DFT results

compound	space group	functional	result
β-hafnium molybdate	-	r²SCAN	√⟨u²⟩ per Cartesian component for Hf at 298 K 0.063 Å; √⟨u²⟩ per Cartesian component for Mo at 298 K 0.077 Å; √⟨u²⟩ per Cartesian component for O at 298 K 0.103 Å
Ba3GdRe2O9	P63/mmc	r²SCAN	√⟨u²⟩ per Cartesian component for Ba at 0 K 0.039 Å; √⟨u²⟩ per Cartesian component for Gd at 0 K 0.029 Å; √⟨u²⟩ per Cartesian component for Re at 0 K 0.026 Å; √⟨u²⟩ per Cartesian component for O at 0 K 0.064 Å